ωB97X-D3(BJ) gives the product complex of the gas-phase ligand exchange Ti(CH3CH(CH3)O)4 + SiH2Cl2 → Ti(CH3CH(CH3)O)3Cl + SiH2ClOCH(CH3)2 (singlet state) a Ti–O distance (bond broken in the reaction) of 2.21 Å, a Mayer bond order (MBO) of the Ti–O bond cleaved during the reaction of 0.27, a Si–Cl distance (bond broken in the reaction) of 4.43 Å, a Mayer bond order (MBO) of the Si–Cl bond cleaved during the reaction of 0.00, a distance between the Ti and Cl atoms that become bonded in the reaction of 2.26 Å and a Mayer bond index of the Ti-Cl bond that the reaction creates of 0.98.
B3LYP-D4/C-PCM predicts that the first intermediate in the aqueous cleavage of the Ti-O bond of TiF3-OSi(OH)3 (a cluster model of a silicate of Ti) by HF (3 further explicit waters, etchant at 1 mol/L, a path on which the metal first binds the new group; at this point: with the bond whole and a new group other than water on the metal) has a Ti–O_LG distance (LG: leaving group) of 1.817 Å.